DFT results

Formula & Case & Functional & Remark & Result \\
\hline
interstitial H in amorphous InGaZnO4 of low density (5.53 g/cm³) & mean over sites & DD-PBE0 + transition-state theory with r2SCAN prefactors & a learned potential made the glass; not checked against measurements; in r2SCAN it would probably ionise first at some sites & log10 of the hop rate (s⁻¹) for the lowest-barrier H jump between metal atoms, charge state -1, 100 °C 1.4; log10 of the hop rate (s⁻¹) for the lowest-barrier H jump between metal atoms, charge state -1, 250 °C 4.7; log10 of the hop rate (s⁻¹) for the lowest-barrier H jump between metal atoms, charge state -1, 400 °C 6.6 \\
substitutional hydrogen on an oxygen site, H_O, in amorphous indium gallium zinc oxide (In:Ga:Zn = 3:1:2) & site average & HSE06 + transition-state theory with r2SCAN prefactors & a learned potential made the glass; not checked against measurements; in r2SCAN it would probably ionise first at some sites & log10 of the hop rate (s⁻¹) for the lowest-barrier H jump between metal atoms, charge state +1, 100 °C -7.9; log10 of the hop rate (s⁻¹) for the lowest-barrier H jump between metal atoms, charge state +1, 250 °C -2.0; log10 of the hop rate (s⁻¹) for the lowest-barrier H jump between metal atoms, charge state +1, 400 °C 1.2 \\
Cl interstitial defect in amorphous In$_{2}$O$_{3}$ & site average & HSE06 + transition-state theory with r2SCAN prefactors & a learned potential made the glass; not checked against measurements; a lower hop is often missed; one hop doesn't show how mobile it is & log10 of the lowest-barrier hop rate per second, charge -1, Cl moving to another site, at 100 °C -10.7; log10 of the lowest-barrier hop rate per second, charge -1, Cl moving to another site, at 250 °C -3.9; log10 of the lowest-barrier hop rate per second, charge -1, Cl moving to another site, at 400 °C -0.1 \\